Computed values

[harmonic transition-state theory on r2SCAN+rVV10//rev-vdW-DF2] HCHO(ads) → CH2(ads) + O(ads) on Ru(0001) at a CH3 precoverage of 5.9 nm⁻², in-plane cell area 1.02 nm² (remark: the same calculation in rev-vdW-DF2 missed its lab check on clean surfaces' barriers; any barrier to entering the layer is left out): log10 of the reaction probability per collision from the gas (300 °C, if the layer doesn't block it) = -1.5
[rev-vdW-DF2] bare (10-10)-oriented AlN surface, ordered monolayer of the phosphonic acid C12H24F3O3P (R-PO(OH)2 → RPO3H* + H*, R = 12,12,12-trifluorododecyl, H* on a surface anion), packing density 4.32 molecules/nm², 2 per supercell (remark: protons moved, so the layer isn't quite the equation's product; the molecules pull a cation off the surface, and may etch it): number of gauche bonds in the tails = 0 per cell, mean number of bonds to the surface = 3 per molecule, mean bond length from the molecule's O to the surface's Al = 1.84 Å
[HSE06 on r2SCAN geometries] indium gallium oxide (amorphous, 1 In per 2 Ga), Ga atom (bonded to 4 O at 1.81 to 1.91 Å) (the lower in coupling of 2 such), defect-free quenched configuration #4 (remark: such values missed their lab check; a learned potential made the glass): quadrupole coupling C_Q of ⁷¹Ga = -19.0 MHz
[r2SCAN+rVV10] H-terminated 4H-SiC(11-20), neutral S atom on C's site, in-plane supercell area of 1.07 nm² (remark: includes a rearrangement of the surface): Hirshfeld charge of the S atom (in the fourth atomic layer) = 0.07 e
[r2SCAN+rVV10] bare (010)-oriented β-Ga2O3 surface, surface Ga atom (bonded to 5 O; 1.8 Å below the adsorbate-free surface's top heavy atom) beside reacted SiH2I2 (split into SiH2 (on O) and 2 × I (on Ga)), adsorption density 0.73 nm⁻² (remark: the surface is metastable, as it has a lower form; other products may be lower): shortest bond length Ga-O = 1.84 Å, longest bond length Ga-O = 2.08 Å
[RPBE on r2SCAN geometries] Al (Fm-3m), Ga on Al's site (remark: not checked against measurements): solution energy (against bulk Ga) = 0.15 eV
[HSE06 on r2SCAN geometries] an extra Al atom in amorphous La2Hf2O7, Fermi level at mid-gap (remark: not checked against measurements; a learned potential made the glass): most stable charge state = 3 e
[PBEsol ΔSCF on r2SCAN+rVV10 geometries] hydroxylated monoclinic ZrO2(-111) surface (4.5 bridging OH/nm²), C atom (bonded to 2 H and 2 C; one of 2 alike) of intact adsorbed BuOH, adsorption density 0.75 nm⁻² (remark: its lab check passed, but had no case like this; a bond of the surface opens): core-level C 1s binding energy (from the vacuum level of the adsorbate-free surface, calibrated to one measured line) = 289.97 eV
[ωB97M-V//ωB97X-D3(BJ)] WOF4 + SiH3 → WOF3 + SiH3F (abstraction, gas phase) (remark: this method missed its lab check on transition metals' reaction enthalpies; strong spin-orbit coupling is left out): reaction enthalpy at 298 K = -100.7 kJ/mol, Gibbs energy of reaction at 100 °C and 1 bar = -112.1 kJ/mol, Gibbs energy of reaction at 200 °C and 1 bar = -114.6 kJ/mol, Gibbs energy of reaction at 300 °C and 1 bar = -116.9 kJ/mol, Gibbs energy of reaction at 400 °C and 1 bar = -119.1 kJ/mol
[binary-encounter-Bethe (BEB) theory on Hartree-Fock orbitals with an ωB97M-V threshold] gaseous PbCl3, name: lead trichloride (remark: this method missed its lab check; too low, as an outer core shell is left out): peak total electron-impact ionization cross section = 12.7 Å²
[PBE0-D3(BJ) on r2SCAN+rVV10 geometries] vitreous WO3, reaction W-O + NH3 → W-NH2 + H-O of one molecule with one W-O bond, for one 1.83 Å W–O bond selected for low product energy, attacked W coordinated by 6 O, leaving O by 2 W, W–O–W angle 112° (remark: the same calculation in r2SCAN+rVV10 missed its lab check on reaction energies; a learned potential made the glass; other bonds change too; its cells are open ones, with large voids; the search is unsure in glasses with a metal; the attacked bond doesn't fully break): reaction energy (from the free gas and the empty glass, negative if favourable) = -0.35 eV
[r2SCAN-D4/SMD//B3LYP-D4] reaction of H3O⁺(aq) with the SiO2 model cluster Si(OSiH3)(OH)2-OSiH3 that hydrolyzes the Si–O bond, 6 extra explicit H2O, [etchant] = 1 M, associative alternative to the lowest pathway found (remark: this method missed its lab check; probably too high, as the hydronium must stay beside the bond): Gibbs energy barrier at 25 °C (largest rise from the reactants or any minimum reached first) = 75.9 kJ/mol
[r2SCAN+rVV10] bilayer of PtSSe (S-Pt-Se from the bottom) with its upper layer shifted 1/6 of the cell's long diagonal from AbC CbA stacking, sites lettered from the bottom, anions in capitals, AbC AcB is at 1/3 (remark: not checked against measurements): energy relative to AbC AcB stacking = 66.63 meV per unit cell, interlayer spacing between the facing atomic planes = 3.453 Å, electrostatic potential step (vacuum above minus below) = 1339.4 mV
[HISS] Cl on O's site in amorphous Ga-Zn oxide (Ga:Zn = 2:1), at an O site originally bonded to Ga at 1.82 Å, Ga at 1.84 Å, Zn at 1.95 Å, Fermi level at the conduction band minimum, against ½Cl2 and ½O2 (remark: a learned potential made the glass; not checked against measurements; one site in one model): formation energy (charge +1) = 2.94 eV
[harmonic transition-state theory on rev-vdW-DF2] the reaction CH3CH2OH* + F* → CH3CH2O* + HF* on Pt(111) (remark: this method missed its lab check on barriers): log10 of the backward rate constant in s⁻¹ (300 °C, per site at unit coverages) = 10.9
[PBEsol ΔSCF on r2SCAN geometries] GaN, substitutional Mg impurity at the Ga site next to a substitutional Sn impurity at the Ga site, charge 0, atom: N with 2 Ga at 1.93 Å, 1 Sn at 2.01 Å and 1 Mg at 2.06 Å, 2.0 Å from the defect (remark: such values missed their lab check): core-level N 1s binding-energy shift (relative to the perfect crystal) = -0.20 eV
[PBEsol ΔSCF on r2SCAN geometries] ordered Hf0.5Zr0.5O2 (Pc), substitutional La impurity at the Hf site next to the H interstitial, polar orthorhombic phase, Hf and Zr in alternate (001) planes, charge -2, atom: Zr with 7 O at 2.01 to 2.29 Å and 1 H at 2.02 Å, 2.0 Å from the defect (remark: such values missed their lab check, which had only other elements): core-level Zr 3d binding-energy shift (relative to the perfect crystal) = -0.65 eV
[r²SCAN] ferroelectric orthorhombic HfO2, substitutional N impurity at the O site next to a substitutional Sr impurity at the Hf site, charge +1, at a 3-fold site of O, C1 symmetry, atom: the defect's N, with 2 O, 2 Hf and 1 Sr as neighbours (remark: the structure may be metastable in r2SCAN): on-site force constant (stiffest axis, with all other atoms held) = 33.8 eV/Å², on-site force constant (middle axis, with all other atoms held) = 17.3 eV/Å², on-site force constant (softest axis, with all other atoms held) = 15.1 eV/Å²
[RPBE//rev-vdW-DF2] HCHO* on PF3-precovered Ir(111), 2.9 PF3 nm⁻², in-plane cell area 1.03 nm² (remark: the same calculation in rev-vdW-DF2 missed its lab check on clean surfaces): adsorption energy (negative if bound) = -0.24 eV
[HSE] 3C-SiC (F-43m), interstitial Mn, charge +2, 5 unpaired electrons: on-site force constant of Mn (in any direction) = 26.1 eV/Å²
[r²SCAN] a-InGaZnO (In:Ga:Zn = 2:1:3), Zn atom (bonded to 4 O and 1 H; to 5 O without the defect; 2.17 Å from the defect) at interstitial H (charge -1; as H on metal; nearest metals Zn at 1.9 Å, In at 1.9 Å, Zn at 2.1 Å, Zn at 2.2 Å and In at 3.4 Å) (remark: such values missed their lab check; a learned potential made the glass; usually not the lowest form at this charge; includes a lasting rearrangement of the glass): quadrupole coupling C_Q of ⁶⁷Zn = -18.0 MHz, field-gradient asymmetry η = 0.63
[HSE] tetragonal SrTiO3, substitutional Tc impurity at the Ti site, charge +1, spin 1, about C1 symmetry, nucleus: Tc with 6 O at 1.89 to 2.01 Å, part of the defect and with the most spin (remark: transition-metal guests' couplings missed their lab check; some of the distortion may be the host's own; the orbital term is left out, and may be large): principal ⁹⁹Tc hyperfine value (smallest in size) = -198 MHz, principal ⁹⁹Tc hyperfine value (middle in size) = -396 MHz, principal ⁹⁹Tc hyperfine value (largest in size) = -396 MHz, core-polarization part of the isotropic ⁹⁹Tc hyperfine coupling = -77.1 MHz
[ωB97M-V//r2SCAN+rVV10] Sc(MeCp)3 adsorbed on α-cristobalite SiO2(101) with 4.9 single silanols per nm², coverage 0.61 × 10¹⁴ cm⁻², molecular state (remark: the same calculation in r2SCAN+rVV10 missed its lab check; partly dissociated, with a bond stretched by over 18%): adsorption energy (negative if bound) = -1.30 eV
[PBE0-D3(BJ)//ωB97X-D3(BJ) (ωB97X-V for some structures)] reactant complex of the gas-phase abstraction Ru(C6H6)(chd) + O → Ru(cyclo[CH2CHCHCHCHCH])(C6H6) + OH, triplet; chd: 1,3-cyclohexadiene (remark: not checked against measurements): enthalpy at 298 K relative to the separated reactants = -208.0 kJ/mol